Calculations on CuGaCOCl4 (space group P-1) with r2SCAN+rVV10 yield a magnitude of the Ga quadrupole coupling constant of 17.7 MHz, a maximum gallium nuclear quadrupole resonance (NQR) frequency of 8.93 MHz, a V$_{zz}$ at the C nucleus of -7.56 ×10²¹ V/m², a η$_Q$(C) of 0.00, a V$_{zz}$ at the O nucleus of -4.28 ×10²¹ V/m² and a η$_Q$(O) of 0.10.
Calculations on BeSeO3 (space group Pbca) with HSE06 yield a calculated bandgap of 6.18 eV.
Calculations on NiCu$_5$Au$_6$ (space group No. 71) with r2SCAN yield an elastic constant C$_{44}$ of 72.9 GPa, an elastic constant C$_{55}$ of 19.9 GPa and an elastic constant C$_{66}$ of 71.2 GPa.
With r2SCAN, we obtain for C$_6$H$_{20}$N$_2$S$_6$ (space group No. 13) a band gap E$_g$ neglecting spin-orbit coupling (r2SCAN) of 2.07 eV.
Calculations on C$_{10}$H$_{21}$NO$_3$ (space group No. 4) with r2SCAN+rVV10 yield an electron effective mass m* of 2.10 mₑ.
With r2SCAN+U, we obtain for Cs$_3$Mn$_2$Cl$_2$F$_5$ (space group No. 139) an electron mass m* in the basal (ab) plane of 0.52 mₑ and an electron mass parallel to the c-axis of 0.41 mₑ.
Calculations on BaMo(BO$_3$)$_2$ (space group No. 2) with r2SCAN+U yield an elastic constant C$_{11}$ of 262 GPa, an elastic constant C$_{12}$ of 79.1 GPa, an elastic constant C$_{13}$ of 79.6 GPa, an elastic constant C$_{22}$ of 236 GPa, an elastic constant C$_{23}$ of 79.2 GPa and an elastic constant C$_{33}$ of 88.2 GPa.
Calculations on Cs2UNp2Te6 (space group C2/m) with r2SCAN+rVV10 yield a U–Te nearest-neighbor distance of 3.07 Å, a Np–Te nearest-neighbor distance of 3.14 Å and a Cs–Te nearest-neighbor distance of 3.81 Å.
Calculations on CuIrF$_6$ (space group No. 15) with r2SCAN yield a volume of 12.1 Å3/atom.
Calculations on Y$_6$PtTe$_5$ (space group No. 12) with HSE06 yield a calculated bandgap of 0.00 eV.
Calculations on Y$_3$MnPd$_{12}$ (space group No. 123) with r2SCAN yield a net spin moment of 0.00 Bohr magnetons per atom.
With r2SCAN, we obtain for YSbO$_4$ (space group No. 14) an E$_f$ of -2.63 eV atom⁻¹.
Calculations on CoGeAsO6 (space group C2/c) with r2SCAN+U yield a net spin moment of 0.00 Bohr magnetons per atom.
Calculations on RaCm2Si2S8 (space group Cc) with r2SCAN+rVV10 yield an E$_{hull}$ of 4 meV per atom, an E$_{coh}$ of 5.06 eV atom⁻¹, a density ρ of 5.39 g/cc, a total magnetization of 14 μB per formula unit and a formation enthalpy with spin-orbit coupling of -1.647 eV atom⁻¹.
With r2SCAN+U, we obtain for Np$_2$AmO$_6$ (space group No. 164) a volume of 13.2 Å3/atom.
With r2SCAN, we obtain for MgFeAs (space group No. 129) a colour parameter L* of 72, a CIELAB red-green coordinate a* of -1, a CIE b* of 5 and a metric chroma C*$_{ab}$ of 5.